First-principles data

ZrMnP in Pnma, orthorhombic was studied in DFT-r2SCAN, where its surface energy of the lowest termination of the easiest face equals 1.67 J/m² and its work function of the lowest termination of the easiest face equals 3.97 eV.